{"formula": "lithium vanadium oxide Li5VO5", "sg": "C2/m, no. 12", "xc": "vdW-DF2", "lowest zone-center optical phonon frequency (negative if imaginary) [cm⁻¹]": -402.8}
{"formula": "HgCd3STe3", "sg": "P3m1, no. 156", "xc": "PBEsol", "lowest zone-center optical phonon frequency (negative if imaginary) [cm⁻¹]": 19.86, "orientation-averaged phonon thermal conductivity at 300 K [W/(m K)]": 1.562, "κ_lat ⊥ c at 300 K [W/(m K)]": 1.721, "phonon thermal conductivity along the c-axis at 300 K [W/(m K)]": 1.244, "Tr(κL)/3 at 300 K with zero isotopic mass variance [W/(m K)]": 1.573}
{"formula": "Cd2Zn2Se3Te", "sg": "Cm", "xc": "Stillinger-Weber (force field)", "lowest zone-center optical phonon frequency (negative if imaginary) [cm⁻¹]": 70.98}
{"formula": "MgScNO", "sg": "P4/mmm", "xc": "PBEsol", "lowest zone-center optical phonon frequency (negative if imaginary) [cm⁻¹]": 248.6, "orientation-averaged phonon thermal conductivity at 300 K [W/(m K)]": 25.76, "κ_lat ⊥ c at 300 K [W/(m K)]": 26.30, "phonon thermal conductivity along the c-axis at 300 K [W/(m K)]": 24.67, "Tr(κL)/3 at 300 K with zero isotopic mass variance [W/(m K)]": 26.45}
{"formula": "Mg2Zn2S3Se", "sg": "R3m", "xc": "r2SCAN", "lowest zone-center optical phonon frequency (negative if imaginary) [cm⁻¹]": 51.85, "orientation-averaged phonon thermal conductivity at 300 K [W/(m K)]": 11.66, "κ_lat ⊥ c at 300 K [W/(m K)]": 14.20, "Tr(κL)/3 at 300 K with zero isotopic mass variance [W/(m K)]": 12.13}
{"formula": "GaInNAs", "sg": "Pmn21", "case": "-2% biaxial strain in the (001) plane", "xc": "r2SCAN", "lowest zone-center optical phonon frequency (negative if imaginary) [cm⁻¹]": 72.35}
{"formula": "ordered Ga0.6Al0.4Bi", "sg": "I-4m2, no. 119", "xc": "r2SCAN", "lowest zone-center optical phonon frequency (negative if imaginary) [cm⁻¹]": 33.16}
{"formula": "Ba2Ag3Ga", "sg": "Pmm2", "xc": "r2SCAN", "lowest zone-center optical phonon frequency (negative if imaginary) [cm⁻¹]": 60.15}